First-principles data

r²SCAN run on Ta3VO10 in Pm, +0.75% biaxial strain in the (100) plane finished: volume = 13.5 Å³/atom
r²SCAN run on orthorhombic NiPdGe2 in Pmn2_1, No. 31 finished: volume = 14.8 Å³/atom